Calculations on tetragonal spinel ZnV$_{2}$O$_{4}$ (+3% equibiaxial strain in (100)) with PBEsol yield a magnetic moment of 0.0 μB/atom.
With LDA, we obtain for Ba$_{6}$IrO [P$\bar{3}$1m, trigonal] an average volume per atom of 40 Å3/atom.